H2 adsorbed on a full inhibitor layer of CF3COOH (bound by CF3COOH + NH2* → C2O2F3* + NH3; 3.4 per nm²) on amorphous Si3N4 with 4.3 NH2 and 4.3 NH per nm² (1.16 nm² cell) was studied in rev-vdW-DF2//r²SCAN+rVV10 (remark: r2SCAN+rVV10 missed its lab check on layers' densities and losses; one patch of a glass that a learned potential made; the slab has a lower form), where its molecular ΔE_ads (negative for binding) equals -0.12 eV.

the reaction CF3C(O)2CHC(CF3)O* → hfac* + O* on Rh(211) (hfac: hexafluoroacetylacetonate) was studied in rev-vdW-DF2 (remark: not checked against measurements), where its reaction energy E_rxn, non-interacting separate adsorbates equals -0.83 eV.

gaseous FeCl (name: iron monochloride) was studied in ωB97X-D3(BJ) (remark: a ground state's spin is unsure), where its Hirshfeld atomic charge of Fe equals 0.30 e, its Hirshfeld atomic charge of Cl equals -0.30 e, its Fe Hirshfeld spin population equals 4.78 and its Cl Hirshfeld spin population equals 0.22.

An In atom (bonded to 5 O at 2.05 to 2.23 Å) in amorphous In-Ga-Zn oxide (In:Ga:Zn = 5:1:3) (defect-free, quenched sample 3) was studied in r2SCAN (remark: such values missed their lab check, which had only other elements; a learned potential made the glass), where its QCC C_Q for In-115 equals -163 MHz and its quadrupolar asymmetry equals 0.71.

The Ag-N pair (Ag on Cu's site and interstitial N) in Cu (Fm-3m) (108-site supercell) was studied in r2SCAN, where its Ag–N distance in the lowest-energy configuration found equals 3.06 Å.

an isolated pair of neutral Al and Mo atoms (lowest electronic state found, relative to the separate atoms) was studied in scalar-relativistic Hartree-Fock (remark: not checked against measurements), where its energy relative to the separated atoms at R = 0.5 Å equals 1077.4 eV, its energy relative to the separated atoms at R = 0.6 Å equals 604.1 eV, its energy relative to the separated atoms at R = 0.7 Å equals 370.1 eV, its energy relative to the separated atoms at R = 0.8 Å equals 241.2 eV, its energy relative to the separated atoms at R = 0.9 Å equals 161.8 eV and its energy relative to the separated atoms at R = 1 Å equals 107.8 eV.

Within r²SCAN molecular dynamics, the recoil ejection of Mo from the surface of molybdenum (110) (clean starting surface, added hydrogen coverage 3.6 nm⁻²) (kick along the outward normal to the Mo atom, which has 10 Mo-Mo and 1 Mo-H bonds to the surface and lies 1.07 Å below the highest atom, 0.84 nm² cell at 0 K, one trajectory after a recoil of 8.206 eV) is found to have an outward z-displacement of Mo at time 134.99 fs of 3.52 Å, an outward z-displacement of Mo at time 172.39 fs of 4.01 Å and an outward z-displacement of Mo at time 216.39 fs of 4.50 Å.

Within HSE06-D3(BJ)//r²SCAN+rVV10 with a ωB97M-V cluster correction, the etch step (*Si)2(*SiH)SiH + NF2(g) → (*Si)2(*SiH)Si• + NHF2(g) (NF2• taking H) on Si(100)-2×1 with the dangling bond of every dimer atom saturated by one H (supercell cross-section 1.18 nm²) (remark: r2SCAN+rVV10 missed its lab check on barriers; semilocal DFT tends to lower or remove radicals' barriers) is found to have an activation energy from the adsorbed state of 0.68 eV, a saddle-point energy relative to the separated-reactant asymptote of 0.57 eV, an Ea,rev (from adsorbed products) of 0.57 eV and an effective barrier (largest energy rise from an earlier to a later state along the pathway, including desorption) of 0.68 eV.

An O atom (bonded to 3 In and 1 Zn at 1.97 to 2.43 Å) in a-In–Ga–Zn–O with cation ratio In:Ga:Zn = 4:1:1 (pristine, quenched model 1) was studied in HSE06 on r²SCAN geometries (remark: such values missed their lab check; a learned potential made the glass), where its ¹⁷O NMR quadrupolar coupling parameter C_Q equals 1.55 MHz.

The reaction Cl(g) → Cl(surface) on Ge(100)-p(2×2) + 1.6 Cl/nm², adsorbed on the bare buckled-dimer surface (1.28 nm^2 surface supercell) was studied in rev-vdW-DF2//r²SCAN+rVV10 (remark: r2SCAN+rVV10 missed its lab check on metals), where its cumulative average reaction energy up to this coverage, starting from zero equals -3.43 eV.

The reaction Mo(C6H6)2 → Mo(C6H6)* + C6H6 at a full inhibitor layer of (dimethylamino)trimethylsilane (bound by SiMe3(NMe2) + H* → SiC3H9* + C2H7N; 2.7 per nm²), less one molecule per cell, on non-crystalline Al2O3 with 7.2 surface OH groups per square nanometer (simulation cell cross-section 1.11 nm²) was studied in HSE06-D3(BJ)//r²SCAN+rVV10 (remark: not checked against measurements; from a constrained structure, not a true saddle; one patch of a glass that a learned potential made; the slab has a lower form; the true top may be higher), where its activation barrier from the adsorbed state equals 1.50 eV.

gaseous MoO2(acac)2 (acac: acetylacetonate) was studied in PBE0-D3(BJ), where its molecular dipole moment equals 6.83 D, its energy of the highest occupied molecular orbital (HOMO) equals -7.16 eV, its calculated HOMO-LUMO gap (E_LUMO − E_HOMO) equals 5.05 eV, its zero-point vibrational energy (ZPVE) equals 611.3 kJ mol⁻¹ and its entropy S°(T) at T = 298 K equals 600 J/(mol K).